compound	symmetry	system	method	remark	result
Ba2SrTi3O9	Cmmm	at 20 GPa	PW91	-	computed E_gap 1.90 eV
LiBeAs	P4/nmm	+2.25% biaxial strain in the (110) plane	DFT-PBE	-	computed E_gap 1.05 eV
Mg2AsI	P3m1	-	DFT-PBEsol	-	computed E_gap 1.57 eV
PbBe2Ge2	P4/nmm	-	PW91	doubtful: the k-mesh, or the interpolation on it, may be too coarse	density of electronic states g(E) within roughly 0.2 eV on either side of the Fermi level 0.194 states/eV per atom
Pb2Mg3S4Se	Imm2	-	PET-OMat-S (machine-learned potential)	-	ΔEf -0.95 eV/atom
Ca2BiTaO6	I4/m	-	DFT-PBE	-	orientationally averaged effective hole mass (harmonic average) 0.472 m₀
NiO	-	nanosheet, +2% biaxial strain in its plane	DFT-PBE	-	net magnetic moment μ 0.60 μ_B/atom
sinoite (Si2N2O)	-	+3% biaxial strain in the (010) plane, other dimensions held	hybrid DFT (HSE06)	-	computed direct band gap 5.824 eV
LuH3O3	P6_3	+3% biaxial strain in the (11-20) plane, other dimensions held	DFT-PBEsol	-	average nearest-neighbor distance 1.178 Å
cubic SrHfO3	Pm-3m	-	PET-MAD-S 1.6 (machine-learned potential)	-	softest optical mode frequency at q = 0 (negative if unstable) -25.57 1/cm
ordered Na0.5Li0.5Ta0.5Nb0.5O3	R3	+1.5% biaxial strain in the (0001) plane, other dimensions held	vdW-DF-cx	-	average electron effective mass 1.02 m₀
SnNbS2Se2	P3m1	-	DFT (r2SCAN)	doubtful	density of electronic states g(E) within roughly 0.4 eV on either side of the Fermi level 0.460 states/eV per atom
LiTiO2	P4/mmm	-	DFT-PBEsol	-	ΔEf -2.74 eV/atom
GeSi5	P3m1	+2.25% biaxial strain in the (0001) plane, other dimensions held	DFT-PBEsol	-	softest optical mode frequency at q = 0 (negative if unstable) 81.48 1/cm
Hf2Zr4Ni3Pt3Ge6	P-4m2	-	PBE+SOC	-	computed E_gap 0.32 eV
ordered Ba0.5Ca0.5TiO3	Fm-3m	+1% biaxial strain in the (110) plane	HSEsol	-	computed direct band gap 3.196 eV